Simulation summary

Mo3As2P (P-62c); DFT-LDA; average volume per atom: 15.0 Å3/atom